Task: estimate the DFT-PBEsol result for triclinic FeCo$_{4}$Pd$_{3}$B$_{8}$ (space group P1, No. 1).
Answer: ΔE$_{f}$ -0.24 eV/atom

Task: estimate the r2SCAN+SOC result for the neutral point defect Vac$_\text{Sc}$ in monoclinic Sc$_{2}$Au$_{2}$Zn$_{3}$ (space group C2/m, No. 12) (simulation box of 28 atoms).
Answer: density of states N(E) averaged over approximately E$_{F}$ ± 0.4 eV 0.509 states/eV per atom

Q: What does Stillinger-Weber (force field) give for Cd4Zn2Se3STe2 (space group Cm)?
A: The average volume per atom is 27.2 A^3/atom.

Q: What does DFT-r2SCAN give for monoclinic Mg$_{7}$YZn$_{5}$ (space group Cm, No. 8)?
A: The a-axis lattice constant is 11.04 Å, the cell parameter along the b axis is 9.528 Å and the lattice parameter c is 5.363 Å.

Q: What does DFT-r2SCAN give for the (110) surface of Co5GaAl4 (space group P4/mmm) (4.0 Å film)?
A: The highest spin moment of any atom is 1.574 μB.

Task: estimate the DFT-PBEsol result for monoclinic AuCoS$_{2}$ (010) (space group P2/c, No. 13) (16.6 Å thick film).
Answer: E$_{surf}$ 0.71 J m-2

Q: What does DFT-HSE06 give for rhombohedral BaPd$_{2}$Au (10$\bar{1}$0) (space group R$\bar{3}$m, No. 166) (4.0 Å thick film) (remark: doubtful: it includes the strain energy of another functional's geometry)?
A: The E$_{surf}$ is 0.90 J m-2.

Task: estimate the r2SCAN+SOC result for orthorhombic Sr$_{3}$Zn$_{2}$Sn$_{2}$ (space group Immm, No. 71).
Answer: density of states N(E) averaged over approximately E$_{F}$ ± 0.4 eV 0.442 states/eV per atom

Q: What does DD-RSH-CAM give for the point defect Sr$_\text{Ca}$ in cubic pyrochlore calcium pyrotantalate (1 out of 8)?
A: The calculated largest eigenvalue gap in the neighborhood of the Fermi level is 4.699 eV and the calculated ε(lowest unoccupied) − ε(highest occupied) is 4.699 eV.

Task: estimate the PET-OMat-S (machine-learned potential) result for the neutral point defect Vac$_\text{Si}$ in tetragonal Cu$_{2}$PdSiTe$_{4}$ (space group I$\bar{4}$2m, No. 121) (32-atom host supercell, chemical potentials taken from the elemental phases).
Answer: formation energy E$_{f}$ 1.17 eV

Task: estimate the SevenNet-0 (machine-learned potential) result for the neutral point defect In$_\text{i}$ in orthorhombic Ca$_{5}$InGa$_{2}$ (space group Fmmm, No. 69) (32-atom host supercell, chemical potentials taken from the elemental phases).
Answer: formation energy E$_{f}$ 0.29 eV

Task: estimate the DFT-r2SCAN result for the point defect Cu$_\text{Zn}$ (site 2 of 5) in triclinic Cd$_{2}$Zn$_{5}$Te$_{7}$ (space group P1, No. 1) (1 out of 10).
Answer: a-axis lattice constant 4.369 Å, cell parameter along the b axis 7.608 Å, lattice parameter c 13.27 Å, doped-site bond distance d$_{avg}$, averaged over the 4 nearest neighbours 2.578 Å and lattice volume change on a per-atom basis -1.075 %

Q: What does PBEsol+DMFT give for tetragonal Rh$_{2}$AgGa$_{2}$ (space group P4/mbm, No. 127)?
A: The max. long-lived d moment (PM state) is 0.039 μB, the largest equal-time local magnetic moment of any d shell is 1.150 μB and the quasiparticle mass enhancement factor m*/m$_{b}$ is 1.069.

Task: estimate the DFT-r2SCAN result for the point defect C$_\text{P}$ (next to 1 Ga and 3 In) in monoclinic In$_{5}$GaP$_{6}$ (space group P2, No. 3) (1 out of 12).
Answer: a-axis lattice constant 5.763 Å, cell parameter along the b axis 5.738 Å, lattice parameter c 9.111 Å, doped-site bond distance d$_{avg}$, averaged over the 4 nearest neighbours 2.179 Å and lattice volume change on a per-atom basis -3.704 %

Q: What does HISS give for the point defect Pb$_\text{Ga}$ in hexagonal SrAg$_{3}$Ga$_{2}$ (space group P6/mmm, No. 191) (1 out of 12)?
A: The density of states N(E) averaged over approximately E$_{F}$ ± 0.4 eV is 0.374 states/eV per atom.

Task: estimate the DFT-r2SCAN result for the neutral point defect Vac$_\text{Y}$ in tetragonal MgY$_{2}$In$_{9}$ (space group P4/mmm, No. 123) (simulation box of 24 atoms).
Answer: density of states N(E) averaged over approximately E$_{F}$ ± 0.4 eV 0.435 states/eV per atom

Task: estimate the DFT-PBEsol result for the point defect Fe$_\text{Mn}$ in orthorhombic Cu$_{2}$MnZrS$_{4}$ (space group Fmm2, No. 42) (1 out of 4).
Answer: net spin magnetic moment per cell 1 μB and highest spin moment of any atom 3.885 μB

Q: What does DFT-r2SCAN give for tetragonal Ti$_{2}$Pt$_{2}$GaSb (110) (space group I$\bar{4}$2d, No. 122) (6.4 Å thick film)?
A: The average nearest-neighbour interatomic distance is 2.547 Å, the film thickness (nucleus to nucleus) is 4.816 Å and the shortest interatomic distance d$_{min}$ is 2.499 Å.

Q: What does DFT (LDA) give for monoclinic Mg$_{2}$Ga$_{2}$Al$_{3}$ (100) (space group C2/m, No. 12) (14.2 Å thick film)?
A: The calculated E$_{gap}$ is 0.00 eV.

Task: estimate the EAM (force field) result for Ta2Ni3 (space group P4/nmm) (remark: doubtful: it relaxed to a cell whose proportions differ from the given one's by over 8%).
Answer: elastic constant C$_{11}$ 122.5 GPa, elastic constant C$_{12}$ 149.5 GPa, elastic constant C$_{13}$ 115.6 GPa, elastic constant C$_{33}$ 163.3 GPa and elastic constant C$_{44}$ 64.37 GPa

Task: estimate the DFT-HSE06 result for monoclinic CaCoTeO$_{5}$ (space group C2/c, No. 15).
Answer: shortest interatomic distance d$_{min}$ 1.876 Å

Q: What does DFT-r2SCAN give for trigonal Cs$_{2}$NaMnH$_{6}$ (11$\bar{2}$0) (space group P$\bar{3}$m1, No. 164) (9.3 Å thick film)?
A: The electron affinity χ is 1.42 eV.

Q: What does DFT-HSE06 give for tetragonal Rh$_{4}$Pt$_{5}$ (110) (space group I4/mmm, No. 139) (11.6 Å thick film)?
A: The density of states N(E) averaged over approximately E$_{F}$ ± 0.2 eV is 1.104 states/eV per atom.

Q: What does r2SCAN+D3(BJ)+SOC give for the point defect Nb$_\text{Mo}$ (site 3 of 3) in tetragonal WMo$_{6}$ (space group I4/mmm, No. 139) (16.7% Nb substitution)?
A: The density of states N(E) averaged over approximately E$_{F}$ ± 0.4 eV is 0.489 states/eV per atom.

Task: estimate the DFT-r2SCAN result for tetragonal Ta$_{5}$W$_{4}$Al (110) (space group P4/mmm, No. 123) (6.9 Å thick film).
Answer: E$_{surf}$ 2.92 J m-2

Task: estimate the HSE12s result for Sc12In3Sn (space group P4/mmm).
Answer: density of states N(E) averaged over approximately E$_{F}$ ± 0.4 eV 1.294 states/eV per atom

Q: What does DFT-HSE06 give for the point defect Cu$_\text{Pt}$ (site 2 of 4) in tetragonal Zr$_{2}$NbPt$_{9}$ (space group P4/mmm, No. 123) (1 out of 18)?
A: The energy of substitution is 1.76 eV.

Task: estimate the DFT-r2SCAN result for hexagonal TiIrGe (11$\bar{2}$0) (space group P$\bar{6}$m2, No. 187) (10.6 Å thick film).
Answer: density of states N(E) averaged over approximately E$_{F}$ ± 0.2 eV 0.880 states/eV per atom

Task: estimate the DFT (LDA) result for the point defect Ge$_\text{Al}$ in trigonal ZrNbAlC (space group P$\bar{3}$m1, No. 164) (1 out of 8).
Answer: density of states N(E) averaged over approximately E$_{F}$ ± 0.4 eV 0.385 states/eV per atom

Task: estimate the DFT-PBEsol result for monoclinic WCoNi (space group C2, No. 5).
Answer: density of states N(E) averaged over approximately E$_{F}$ ± 0.4 eV 0.945 states/eV per atom

Q: What does DFT (LDA) give for triclinic SrGe$_{2}$O$_{5}$ (space group P$\bar{1}$, No. 2)?
A: The ΔE$_{f}$ is -2.48 eV/atom.

Q: What does DFT-PBEsol give for hexagonal MoRu$_{4}$Co (11$\bar{2}$0) (space group P$\bar{6}$m2, No. 187) (8.1 Å thick film)?
A: The electron work function is 4.41 eV.